| Compound | Symmetry | System | Functional | Result |
|---|---|---|---|---|
| Pd₂Te₃ | R-3m | - | r²SCAN+rVV10 | lattice constant a 4.044 Å; lattice constant c 50.19 Å; density 8.347 g/cm³; mean distance to the nearest neighbour 2.675 Å |
| MgGa₂SiO₆ | R3 | - | r2SCAN meta-GGA | volume 9 Å³/atom |
| C₁₁H₁₅CuCl₂N₂O₂ | P1 | at a pressure of 1 GPa | r²SCAN+D3(BJ) | theoretical band gap 0.7 eV |
| Zr₂VS₂Se₄ | P3m1 | - | vdW-DF2 | density of states within about 0.2 eV of the Fermi level 0.315 states/eV per atom; spin polarisation near the Fermi level 71.79 %; largest spin moment on one atom 1.467 μB |